Simulation summary

compound  space group  case  method  remark  lowest optical phonon at the zone centre (negative if imaginary) [cm⁻¹]
CsNaCd₂P₂  P4mm  -  MACE-MPA-0 (machine-learned potential)  -  43.45
TlGaSSe  P3m1  -  LDA  -  46.68
InGeSb  R3m  -  HSE  -  42.15
V₇Ir  I4/mmm  -  GGA-PBEsol  -  150.9
Ag₂CdGeSe₃Te  Cm  -  MACE-MPA-0+D3(BJ) (machine-learned potential)  -  22.55
Sc₄SnSe₃  Cmmm  -  HISS  -  81.57
ScNb₄  C2/m  -  MACE-MPA-0 (machine-learned potential)  -  68.94
RbNaSc₂S₄  P-6m2  -  PET-MAD-S 1.6+D3(BJ) (machine-learned potential)  -  56.23
Fe2In3  P-3m1  -  r²SCAN  -  71.99
BaSr₂CaMg₄Co₄Ge₈  I4/mmm  -  GGA-PBEsol  -  -89.62
Ir₅GaAl₄  P4/mmm  -  HSE  -  59.84
Zr8Zn2GaPd  P422  -  PET-OMat-S (machine-learned potential)  -  72.82
Cu₃AgGa₅  I-4m2  -  PET-OMAD-S (machine-learned potential)  -  56.82
SrSnF6  R-3  -  PET-MAD-S 1.6 (machine-learned potential)  doubtful: it relaxed to a cell whose proportions differ from the given one's by over 8%  77.71
AgCuCoSn  Pmmm  +1.5% shear strain between [010] and [100]  r²SCAN  -  73.85
Al6PSb5  Pmmm  -  GGA-PBEsol  -  -70.03